First-principles data

Within PET-MAD-S 1.6 (machine-learned potential), the (001) surface of orthorhombic dimolybdenum carbide (film thickness 7.8 Å) is found to have a surface energy of 3.21 J/m^2. The (110) surface of ordered Mg$_{0.5}$Cd$_{0.5}$S (No. 123) (film thickness 15.9 Å) was studied in SevenNet-l3i5 (machine-learned potential), where its surface energy equals 0.25 J/m^2.